AlN(101̄0) surface with one terminal Al-F bond per top-layer Al and one terminal N-H bond per top-layer N, etch step *Al + *NH2 + HBr(g) → *Al-Br + NH3(g) (HBr turning NH2 into NH3; once the site has reacted with 1 HBr), periodic slab with a lateral area of 0.93 nm²; r2SCAN+rVV10 (remark: includes the relief of any strain from the step before; the reference surface relaxed to a lower form); zero-point contribution to ΔE_rxn from separated reactants to separated products: 0.02 eV
otherwise H-covered Si(001)-2×1, reaction GeH3SiH3(g) → GeH3* + SiH3* (dissociative adsorption) at neighbouring atoms of two dimers in one row (bare Si and bare Si), 2.36 nm² cell; r2SCAN+rVV10 (remark: other bonds change too; the product isn't quite the equation's); zero-point vibrational energy (ZPVE) correction to the reaction energy of the product relative to the separated reactants: 0.00 eV
Ge(110) terminated with one F per outermost Ge atom, etch step (*Ge)(*GeF)2GeF + H(g) → (*GeF)2GeHF + *Ge• (H• breaking the Ge-Ge back bond), lateral cell area of 1.36 nm²; r2SCAN+rVV10; zero-point vibrational energy correction to the reaction energy, separated reactants to product: 0.19 eV
bare tetragonal SrTiO3(001), SrO-ended, etch step SF4(g) → F (on 2 Sr) + F (on 3 Sr and 1 Ti) + SF2 (on 2 O and 2 Sr), with the surface's Ti-O, Sr-O and Sr-O parted (SF4 breaking its S-F bond), 1.21 nm² cell; r2SCAN+rVV10; zero-point vibrational energy correction to the reaction energy, separated reactants to product: -0.01 eV
hydroxylated β-Ga2O3(010), with 5.8 terminal OH and 5.8 bridging OH per nm², reaction O-GaMe2* + OH → O-GaMe(OH)* + Me (ligand's substitution by a radical; following O-H* + GaMe3 → O-GaMe2* + CH4; the grafted Ga is bonded to one O and one OH of the surface), 1.37 nm² cell; r2SCAN+rVV10; zero-point vibrational energy (ZPVE) correction to the reaction energy between separated reactants and separated products: -0.03 eV
bare Cu2O(111), etch step SOCl2(g) → Cl (on 1 Cu) + SOCl (on 3 Cu), with the surface's Cu-Cu and Cu-Cu formed, and Cu-Cu, Cu-Cu, Cu-Cu and Cu-Cu parted (SOCl2 breaking its S-Cl bond), 1.24 nm² cell; r2SCAN+rVV10 (remark: the surface is metastable, as it has a lower form); change in zero-point energy from the separated reactants to the product: 0.00 eV
non-crystalline La₂O₃, reaction La-O + HBr → La-Br + H-O of one molecule with one La-O bond, at one 2.36 Å bond selected for low product energy, attacked La coordinated by 6 O, leaving O by 3 La, La–O–La angles of 105° and 114° to the breaking bond; r2SCAN+rVV10 (remark: a learned potential made the glass; other bonds change too; the molecule falls apart with no barrier; the attacked bond doesn't fully break); ZPE correction to the reaction energy (from the gas-phase molecule and pristine glass): 0.16 eV
(100) LiF, ligand transfer F* + SiCl3(CH3) → Cl* + SiFCl2(CH3), which hands Cl to a top Li atom (originally bonded to 5 F), lateral cell area of 1.18 nm²; r2SCAN+rVV10 (remark: the product has a lower form); zero-point vibrational energy correction to the overall reaction energy, separated reactants to separated products: 0.04 eV
non-crystalline MgSiO₃, reaction Si-O + H2 → Si-H + H-O of one molecule with one Si-O bond, at one typical 1.73 Å bond of the attacked SiO4 unit, leaving O shared by 2 Si and 1 Mg, its other bonds at 94° and 158° to this one; r2SCAN+rVV10 (remark: a learned potential made the glass; other bonds change too); ZPE correction to the reaction energy (from the gas-phase molecule and pristine glass): 0.27 eV
bare Ta(110), reaction Co(C5H5)(CO)* → Co(C5H5)* + CO* (further dissociation; following CoCp(CO)2 → Co(C5H5)(CO)* + CO*; the grafted Co is bonded to four Ta of the surface), 1.23 nm² cell; r2SCAN+rVV10; ZPE(final state) − ZPE(initial state): -0.01 eV
fluorinated (101̄0) facet of wurtzite-phase ZnO carrying 11.9 F per square nanometre, ligand transfer F* + BI3 → I* + BFI2, which hands I to a top Zn atom (originally bonded to 4 F and 1 O), lateral cell area of 1.34 nm²; r2SCAN+rVV10 (remark: the product has a lower form; the surface is metastable, as it has a lower form); zero-point vibrational energy correction to the overall reaction energy, separated reactants to separated products: 0.03 eV
bare monoclinic ZrO2(001), etch step *OH + *OH → *O + H2O(g) (H2O forming from OH and a neighbouring OH; once the site has reacted with 2 HBr), 1.07 nm² cell; r2SCAN+rVV10 (remark: the initial surface may have a lower form; the surface is metastable, as it has a lower form); ΔZPE for the step to the separated products: -0.10 eV